Computed values

rhombohedral Bi2Sb2Te3Se3 (R3m) | r2SCAN + spin-orbit coupling (remark: The undoped crystal's own electrons and holes change the coefficient by 10 μV/K or more up to 10¹⁹ per cm³ at 300 K, up to 10²⁰ at 600 K and up to 10²⁰ at 900 K, and the second set's often at heavier doping and lower temperature too. Those values hang on the gap, and on giving electrons and holes the same relaxation time. r2SCAN usually makes a gap too narrow. HSE06 gives these bands a gap of 0.06 eV) | undoped electrical conductivity over relaxation time at 300 K 0.20 ×10¹⁸ per Ω m s | undoped electrical conductivity over relaxation time at 600 K 1.5 ×10¹⁸ per Ω m s | undoped electrical conductivity over relaxation time at 900 K 3.3 ×10¹⁸ per Ω m s
SrSnTa2O7 (I-4m2) | HSE06 + spin-orbit coupling | a-axis electrical conductivity per relaxation time σ/τ of the undoped material at 600 K 3.3e-05 ×10¹⁸ per Ω m s
trigonal Sr3TeS2 (P-3m1) | HSE06 + spin-orbit coupling | undoped electrical conductivity over relaxation time at 900 K 2e-05 ×10¹⁸ per Ω m s
3R-GaSe | r2SCAN + spin-orbit coupling | undoped electrical conductivity over relaxation time at 600 K 5.3e-06 ×10¹⁸ per Ω m s
orthorhombic YCuO3 (yttrium copper oxide) (Pbcm) | r2SCAN + spin-orbit coupling (remark: The undoped crystal's own electrons and holes change the coefficient by 10 μV/K or more up to 10¹⁸ per cm³ at 900 K, and the second set's often at heavier doping and lower temperature too. Those values hang on the gap, and on giving electrons and holes the same relaxation time. r2SCAN usually makes a gap too narrow) | undoped electrical conductivity over relaxation time at 600 K 4.4e-05 ×10¹⁸ per Ω m s
rhombohedral As2Te2S (R-3m) | r2SCAN + spin-orbit coupling (remark: The undoped crystal's own electrons and holes change the coefficient by 10 μV/K or more up to 10¹⁸ per cm³ at 600 K and up to 10¹⁹ at 900 K, and the second set's often at heavier doping and lower temperature too. Those values hang on the gap, and on giving electrons and holes the same relaxation time. r2SCAN usually makes a gap too narrow. HSE06 gives these bands a gap of 0.81 eV) | a-axis electrical conductivity per relaxation time σ/τ of the undoped material at 300 K 3.4e-05 ×10¹⁸ per Ω m s | intrinsic c-axis conductivity normalised by the relaxation time τ at 300 K 1.1e-05 ×10¹⁸ per Ω m s
tetragonal Sr5Bi2OS (P4/mmm) | HSE06 + spin-orbit coupling | undoped electrical conductivity over relaxation time at 600 K 0.00055 ×10¹⁸ per Ω m s | undoped electrical conductivity over relaxation time at 900 K 0.018 ×10¹⁸ per Ω m s
orthorhombic Ga2SnSe4 (gallium tin selenide) (Cccm) | HSE06 + spin-orbit coupling | undoped electrical conductivity over relaxation time at 900 K 4.5e-05 ×10¹⁸ per Ω m s
AgPdRhO4 (Imma) | HSE06 + spin-orbit coupling | a-axis electrical conductivity per relaxation time σ/τ of the undoped material at 600 K 9e-05 ×10¹⁸ per Ω m s | a-axis electrical conductivity per relaxation time σ/τ of the undoped material at 900 K 0.0089 ×10¹⁸ per Ω m s | σb/τ (undoped, 600 K) 8.1e-05 ×10¹⁸ per Ω m s | σb/τ (undoped, 900 K) 0.0080 ×10¹⁸ per Ω m s | intrinsic c-axis conductivity normalised by the relaxation time τ at 600 K 8.3e-05 ×10¹⁸ per Ω m s | intrinsic c-axis conductivity normalised by the relaxation time τ at 900 K 0.0066 ×10¹⁸ per Ω m s
triclinic Nb2S9 (niobium sulfide) (P-1) | HSE06 + spin-orbit coupling | electrical conductivity per relaxation time σ/τ of the undoped material in its most conductive direction at 900 K 3e-05 ×10¹⁸ per Ω m s | σ2/τ (undoped, 900 K) 1.6e-05 ×10¹⁸ per Ω m s | intrinsic conductivity per relaxation time σ/τ at 900 K along the least conductive axis 1.5e-05 ×10¹⁸ per Ω m s
orthorhombic BiSeI (Pnma) | HSE06 + spin-orbit coupling | a-axis electrical conductivity per relaxation time σ/τ of the undoped material at 600 K 8.5e-06 ×10¹⁸ per Ω m s | σb/τ (undoped, 600 K) 3.8e-05 ×10¹⁸ per Ω m s | intrinsic c-axis conductivity normalised by the relaxation time τ at 600 K 1.4e-05 ×10¹⁸ per Ω m s
tetragonal AgCuIn2Se4 (silver copper indium selenide) (I-42m) | HSE06 + spin-orbit coupling | a-axis electrical conductivity per relaxation time σ/τ of the undoped material at 300 K 1.4e-05 ×10¹⁸ per Ω m s | intrinsic c-axis conductivity normalised by the relaxation time τ at 300 K 1.3e-05 ×10¹⁸ per Ω m s